Simulation summary

MnCuAl2 (space group I4/mmm, #139) was studied in r²SCAN, where its maximum local magnetic moment equals 3.07 μB, its magnetization equals 0.00 T, its modulus of the electron spin polarization P(E_F) equals 0.00 % and its energy of the lowest non-ferromagnetic order relative to the ferromagnetic state equals -165.1 meV per magnetic atom.

Within HSE, Ca3LaP3 (space group P213) is found to have a theoretical direct band gap of 1.89 eV and a theoretical fundamental gap including spin–orbit effects of 1.86 eV.

Within r²SCAN, Y3Ni6Cu2 (space group Im-3m, #229) is found to have a net magnetic moment μ of 0.00 μB per atom.

Within r²SCAN, TiMnSn4 (space group P6222, #180) is found to have a modulus of elasticity in shear of 34 GPa and a Young modulus of 88 GPa.

ScMn6GaSn5 (space group P-6m2, #187) was studied in r²SCAN, where its formation enthalpy equals -0.18 eV/atom.

Within HSE, C5N6 (space group P3221) is found to have a theoretical direct band gap of 3.69 eV.

Within r²SCAN, a (21-31)-oriented UPd2Al3 surface (space group P6/mmm, #191) is found to have a vacuum work function of 4.03 eV.

Within r²SCAN, the (10-12) surface of Sc3V2Si3 (space group P63/mcm) is found to have a surface energy per unit area of 1.76 J/m².

Within r2SCAN+rVV10, MgZnTeS (space group R3m, #160) is found to have a net magnetic moment μ of 0.00 μB per atom.

Within r²SCAN, a (110)-oriented Sm2Fe15Co2 surface (space group Cm, #8) is found to have an energy of oxygen adsorption with the regularized-restored SCAN (r²SCAN) functional of -1.994 eV.

A silicon interstitial in MoN2 (space group P-6m2, #187) was studied in r²SCAN, where its ΔV on adding one Si atom equals 15.7 Å^3 and its net cell magnetic moment change ΔM for one added Si atom equals 0.00 μB.

a (010)-oriented Cs2Pb2Te3 surface (space group C2/c, #15) was studied in r2SCAN+rVV10, where its surface energy per unit area equals 0.25 J/m².